Computed values

orthorhombic Au2Cs4SbP [Amm2, no. 38]
functional: DFT-PBEsol
volume: 37 A^3/atom

monoclinic YAcRb2Te2S2 [P2/m, no. 10]
functional: DFT-PBEsol
isotropic aggregate V_P: 3.409 km/s
shear sound speed (polycrystalline): 1.983 km/s
θ_D from the mean sound velocity: 200.8 K

GaAlNP [R3m], at 4 GPa
functional: DFT-r2SCAN
calculated E_g: 0.0 eV

B19 PtTi
functional: DFT-r2SCAN
min. optical phonon freq. at Γ (imag. as negative): 69.73 1/cm

tetragonal lithium gold chloride LiAuCl2 [I-42d, no. 122]
functional: DFT-r2SCAN
formation energy per atom: -1.0 eV per atom

Bi2In2STe5 [R3m]
functional: rVV10
formation energy per atom: -0.2 eV per atom

YAuO2 [R-3m]
functional: EV93
remark: doubtful
directionally averaged hole effective mass (harmonic mean): 0.624 mₑ

monoclinic ZrLi2KCsSe4 [P2, no. 3]
functional: MS1
calculated E_g (direct): 2.989 eV

Cs2Rb2OAt2 [I4/mmm]
functional: DFT-PBEsol
bulk modulus: 11 GPa

tetragonal Nb-Rh-Zn compound NbRh2Zn [P4/mmm, no. 123]
functional: DFT-PBEsol
direction-averaged ρλ: 6.395 10⁻¹⁶ Ω m²
resistivity–mean free path product in the basal plane: 6.325 10⁻¹⁶ Ω m²
bulk resistivity × MFP, c direction: 6.541 10⁻¹⁶ Ω m²
ν (Hill average): 0.356
isotropic aggregate V_P: 5.394 km/s
shear sound speed (polycrystalline): 2.549 km/s

orthorhombic silver tin telluride AgSn2Te3 [Immm, no. 71], +1% uniaxial deformation along [010]
functional: HSE03
calculated E_g: 0.0 eV

monoclinic YSr2SbO6 [C2/m, no. 12], lattice fixed to that of Sr2ScSbO6
functional: DFT-HSE06
average nearest-neighbor distance: 2.060 angstrom
mean bond length between the Y site and its 6 nearest neighbours: 2.162 angstrom